formula & symmetry & case & theory & remark & formation energy [eV] \\
\hline
tetragonal Ti5Ru4Al & P4/mmm & neutral V_{Al} defect, 40-atom cell, from the pure elements & SevenNet-l3i5 (machine-learned potential) & - & 1.8 \\
triclinic InAl2As3 & P1 & neutral V_{In} defect (site 2 of 2), 24-atom cell, from the pure elements & TPSS & doubtful: it includes the strain energy of another functional's geometry & 2.8 \\
TeBr4 & P-1 & neutral Li interstitial, 30-atom cell, Br-rich & HSE06+D3(BJ) & doubtful: it includes the strain energy of another functional's geometry & -2.3 \\
In2GaN3 & Cc & neutral N vacancy (site 2 of 3), 36-atom cell, from the pure elements & vdW-DF2 & doubtful: it includes the strain energy of another functional's geometry & 1.7 \\
monoclinic Rh3Pt5 & C2 & neutral V_{Pt} defect (next to 6 Pt and 6 Rh), 32-atom cell, Pt-rich & HSE06 & doubtful: it includes the strain energy of another functional's geometry & 1.2 \\
monoclinic ordered Ba0.75Ca0.25Te & P2/c & neutral Ba_{i} defect, 32-atom cell, from the pure elements & r²SCAN+D4 & doubtful: it includes the strain energy of another functional's geometry & 1.7 \\
LiReO3 & R3c & neutral Li-on-Re antisite, 40-atom cell, from the pure elements & HSE06 & doubtful: it includes the strain energy of another functional's geometry & -3.1 \\
trigonal Nb10Si6C & P-31m & neutral Si_{Nb} defect (site 1 of 3), 34-atom cell, from the pure elements & rMS-RPBEl & doubtful: it includes the strain energy of another functional's geometry & 1.6 \\
trigonal AgCuF6 & P312 & neutral O_{i} defect, 24-atom cell, from the pure elements & r²SCAN+D4 & - & 2.3 \\
CaMg2Pd9 & P4/mmm & neutral Pd vacancy (site 2 of 4), 24-atom cell, from the pure elements & r²SCAN & - & 1.2 \\
orthorhombic ScPdAg & Cmcm & neutral V_{Sc} defect, 36-atom cell, from the pure elements & PET-OMAD-S (machine-learned potential) & - & 2.8 \\
monoclinic VMoPt4Si6 & Pm & neutral Vac_{Si} defect (site 4 of 6), 24-atom cell, from the pure elements & PET-OMat-S (machine-learned potential) & - & 2.2 \\